Calculated properties

With HSE06, we obtain for Tl2OF2 (Pnma, #62) a calculated least direct gap of 2.42 eV.